Calculated properties

In7GeIrO8 in No. 216 / a fit to the RPA's screening (on r²SCAN's bands) / screening parameter: 1.31 Å⁻¹
TaNbO5 in No. 62 / a fit to the RPA's screening (on r²SCAN's bands) / screening parameter: 1.18 Å⁻¹
SmAlO3 in No. 62 / a fit to the RPA's screening (on r²SCAN's bands) / screening parameter: 1.46 Å⁻¹
Ga2TeSe in No. 187 / a fit to the RPA's screening (on r²SCAN's bands) / screening parameter: 1.17 Å⁻¹
CaNb2O4 in No. 57 / a fit to the RPA's screening (on r²SCAN's bands) / screening parameter: 1.39 Å⁻¹
Ba5Nb4O15 in No. 164 / a fit to the RPA's screening (on r²SCAN's bands) / screening parameter: 1.41 Å⁻¹
defect chalcopyrite ZnGa2S4 in No. 82 / a fit to the RPA's screening (on r²SCAN's bands) / screening parameter: 1.27 Å⁻¹
Ca12Be17O29 in F-43m / a fit to the RPA's screening (on r²SCAN's bands) / screening parameter: 1.37 Å⁻¹
K3SbS4 in Cmc21 / a fit to the RPA's screening (on r²SCAN's bands) / screening parameter: 1.20 Å⁻¹
Rb2Ca2Be3F12 in P213 / a fit to the RPA's screening (on r²SCAN's bands) / screening parameter: 1.40 Å⁻¹
In2TeSe in No. 187 / a fit to the RPA's screening (on r²SCAN's bands) / screening parameter: 1.14 Å⁻¹
Ba2NdAlO5 in No. 4 / a fit to the RPA's screening (on r²SCAN's bands) / screening parameter: 1.35 Å⁻¹
NaLa2TaO6 in P21/c / a fit to the RPA's screening (on r²SCAN's bands) / screening parameter: 1.41 Å⁻¹
NaLi3(NH2)4 in No. 82 / a fit to the RPA's screening (on r²SCAN's bands) / screening parameter: 1.27 Å⁻¹
cristobalite-like GeSe2 in No. 122 / a fit to the RPA's screening (on r²SCAN's bands) / screening parameter: 1.18 Å⁻¹
Ca3VN3 in Cmcm / a fit to the RPA's screening (on r²SCAN's bands) / screening parameter: 1.32 Å⁻¹